Calculated properties

According to B3LYP-D4/C-PCM with 12 explicit outer waters, aqueous [Ti(C7H5O3)(OH)(H2O)3]²⁺ (octahedral, singlet, ligand bound by 1 carboxyl O and 1 phenolic O, protonated at carboxyl O; ligand, in any protonation state: salicylate) has a mean Ti–O bond length to the ligand's phenol group of 1.854 Å, an average bond distance between Ti and the carboxyl O of the ligand of 2.075 Å, a mean Ti–OH bond distance of 1.746 Å, an average Ti–O distance to the coordinated water molecules of 2.069 Å, a number of hydrogen bonds donated to outer-sphere water molecules of 8 and a number of H-bonds accepted from outer-shell waters of 1.